According to r2SCAN with HSE06 band edges, Na_{i} in Na3As (P63/mmc, no. 194) has a (+/0) level relative to the valence band maximum of 0.73 eV and a (+/0) level's depth below the conduction band minimum of 0.01 eV.
At the r2SCAN with HSE06 band edges level, Tm on Ag's site in BaSrAg2Te2F2 (P4mm) (remark: 4f levels left out) shows a (0/2−) level relative to the valence band maximum of 2.13 eV and a (0/2−) level's depth below the conduction band minimum of 0.16 eV.